1. bare TiN(100) surface versus an amorphous SiO₂ surface with 4.1 OH per nm², initial uptake of bis(cyclopentadienyl)dihydridomolybdenum after the inhibitor butanethiol (100 Pa; a full layer wherever it stays), p_precursor = 10 Pa: transition-state theory on optB88-vdW//r²SCAN+rVV10 (no better than guessing on published processes) (remark: r2SCAN+rVV10 missed its lab check on sticking probabilities; first steps on ideal surfaces, not a film's selectivity; one patch of a glass that a learned potential made; the limits are for a further step that takes 1 s or no time; the slab has a lower form; this approach missed its lab check on selectivity; uptake on SiO2 may be too high; uptake on TiN(100) is rough) lower bound on log10 of the TiN(100):SiO₂ uptake-rate ratio at 150 °C -94.1, lower bound on log10 of the TiN(100):SiO₂ uptake-rate ratio at 250 °C -75.9, lower bound on log10 of the TiN(100):SiO₂ uptake-rate ratio at 350 °C -62.1, log10 of the TiN(100)/SiO₂ uptake rate ratio, upper limit, at 150 °C -50.9, log10 of the TiN(100)/SiO₂ uptake rate ratio, upper limit, at 250 °C -41.3, log10 of the TiN(100)/SiO₂ uptake rate ratio, upper limit, at 350 °C -34.7